Computed values

three-reactant thermal ALD of molybdenum on the Mo(110) facet, with a MoCl5 dose, then a HI dose, then a H2 dose, doses: 10 Pa for 2 s then 100 Pa for 10 s then 100 Pa for 10 s, with 5 s purges by a mean-field microkinetic model on RPBE//rev-vdW-DF2 (worse than guessing on published processes) (remark: this model missed its lab check; no growth of Mo; that may be false, as this functional puts deposition too far uphill) → net per-cycle Mo growth at 200 °C 0.024 atoms/nm²